Calculated properties

1. CaFrBO3 (#198): r2SCAN average volume per atom 18 Å^3/atom
2. Nb2Li16ON8 (#148): r2SCAN average volume per atom 10 Å^3/atom